According to r2SCAN meta-GGA, hexagonal Pd2Co7 (P-62m, No. 189) (remark: without LO-TO splitting) has a highest optical phonon frequency at Γ of 289 1/cm.
At the GGA-PBEsol level, orthorhombic TiSi3O8 (Cmmm, No. 65) (remark: without LO-TO splitting) shows a highest optical phonon frequency at Γ of 897 1/cm.
At the r2SCAN meta-GGA level, tetragonal AgBSe2 (I-42d, No. 122) (remark: without LO-TO splitting) shows a highest optical phonon frequency at Γ of 580 1/cm.
At the HSE12 level, tetragonal Mn4V2GeSi (P4/mmm, No. 123) (remark: without LO-TO splitting) shows a highest optical phonon frequency at Γ of 389 1/cm.
At the MACE-MPA-0 (machine-learned potential) level, monoclinic ordered TiGe0.4Si0.6 (P2/m, No. 10) (remark: without LO-TO splitting) shows a highest optical phonon frequency at Γ of 347 1/cm.
According to MACE-MPA-0 (machine-learned potential), cubic AlPtCoTa (F-43m, No. 216) (remark: without LO-TO splitting) has a highest optical phonon frequency at Γ of 252 1/cm.
According to SevenNet-0 (machine-learned potential), hexagonal CoSrSb (P63/mmc, No. 194) (remark: without LO-TO splitting) has a highest optical phonon frequency at Γ of 195 1/cm.
According to GGA-PBEsol, orthorhombic Zn3IrTa4 (Pmmm, No. 47) (remark: without LO-TO splitting) has a highest optical phonon frequency at Γ of 228 1/cm.
According to GGA-PBEsol, Mn5Co6Ge (Immm) (remark: without LO-TO splitting) has a highest optical phonon frequency at Γ of 310 1/cm.
According to GGA-PBEsol, tetragonal Al2NiB2 (P4/mbm, No. 127) (remark: without LO-TO splitting) has a highest optical phonon frequency at Γ of 804 1/cm.
At the SevenNet-l3i5 (machine-learned potential) level, trigonal Fe3PdPt2 (P3m1, No. 156) (remark: without LO-TO splitting) shows a highest optical phonon frequency at Γ of 286 1/cm.
According to revPBE0, K2UO4 (Cmmm) (remark: without LO-TO splitting) has a highest optical phonon frequency at Γ of 726 1/cm.
According to PET-MAD-S 1.6 (machine-learned potential), orthorhombic Ag2Cu3Pd4 (Immm, No. 71) (remark: without LO-TO splitting) has a highest optical phonon frequency at Γ of 197 1/cm.
According to MACE-MPA-0 (machine-learned potential), TaIr8 (I4/mmm) (remark: without LO-TO splitting) has a highest optical phonon frequency at Γ of 177 1/cm.
According to r2SCAN meta-GGA, trigonal Cd2TlCsSb2 (P-3m1, No. 164) (remark: doubtful: it relaxed to a cell whose proportions differ from the given one's by over 8%; without LO-TO splitting) has a highest optical phonon frequency at Γ of 158 1/cm.
At the PET-OMAD-S (machine-learned potential) level, Cu6S5Se (R3m) (remark: without LO-TO splitting) shows a highest optical phonon frequency at Γ of 325 1/cm.
According to r²SCAN+D3(BJ), C24H16 (P21) (at 2 GPa) (remark: without LO-TO splitting) has a highest optical phonon frequency at Γ of 3234 1/cm.
According to GGA-PBEsol, tetragonal Mn2Lu2O3Se2 (I4/mmm, No. 139) (remark: not the ground state; without LO-TO splitting) has a highest optical phonon frequency at Γ of 646 1/cm.
At the PET-OMAD-S (machine-learned potential) level, trigonal Cd2Ag2ScLaAs4 (P3m1, No. 156) (remark: without LO-TO splitting) shows a highest optical phonon frequency at Γ of 211 1/cm.
According to r2SCAN meta-GGA, orthorhombic Rh2MgCa2 (Immm, No. 71) (remark: without LO-TO splitting) has a highest optical phonon frequency at Γ of 301 1/cm.
At the SevenNet-l3i5 (machine-learned potential) level, orthorhombic Pb2Zr (Fddd, No. 70) (remark: without LO-TO splitting) shows a highest optical phonon frequency at Γ of 168 1/cm.
According to PET-OMat-S (machine-learned potential), cubic FeNaK2Br6 (Fm-3m, No. 225) (remark: not the ground state; without LO-TO splitting) has a highest optical phonon frequency at Γ of 182 1/cm.
According to HSE06 hybrid DFT, tetragonal CaTiO3 (I4/mcm) (+0.75% uniaxial strain along [110]) (remark: without LO-TO splitting) has a highest optical phonon frequency at Γ of 861 1/cm.
According to vdW-DF-cx, tetragonal Al3CuP2Se2 (P-4m2, No. 115) (remark: without LO-TO splitting) has a highest optical phonon frequency at Γ of 449 1/cm.
At the HSE06 hybrid DFT level, trigonal BiNiAuAg (P3m1, No. 156) (remark: without LO-TO splitting) shows a highest optical phonon frequency at Γ of 207 1/cm.
According to MACE-MPA-0 (machine-learned potential), monoclinic Mn2Se3 (P21/m, No. 11) (remark: without LO-TO splitting) has a highest optical phonon frequency at Γ of 220 1/cm.
At the r2SCAN meta-GGA level, orthorhombic PdCuBa4Si6 (Fmm2, No. 42) (remark: without LO-TO splitting) shows a highest optical phonon frequency at Γ of 393 1/cm.
At the optPBE-vdW level, trigonal TiSn2S6 (P-31m, No. 162) (remark: without LO-TO splitting) shows a highest optical phonon frequency at Γ of 319 1/cm.
According to SevenNet-l3i5 (machine-learned potential), Na3Tl3Ga2N6 (P-6) (remark: without LO-TO splitting) has a highest optical phonon frequency at Γ of 614 1/cm.
At the PET-OMat-S (machine-learned potential) level, cubic CoRhMnGe (F-43m, No. 216) (remark: without LO-TO splitting) shows a highest optical phonon frequency at Γ of 245 1/cm.
At the PET-MAD-S 1.6 (machine-learned potential) level, orthorhombic ordered InP0.5Sb0.5 (Pmc21, No. 26) (remark: without LO-TO splitting) shows a highest optical phonon frequency at Γ of 309 1/cm.
At the r2SCAN meta-GGA level, BaPtSi3 (I4mm) (-1.5% biaxial strain in the (001) plane) (remark: without LO-TO splitting) shows a highest optical phonon frequency at Γ of 351 1/cm.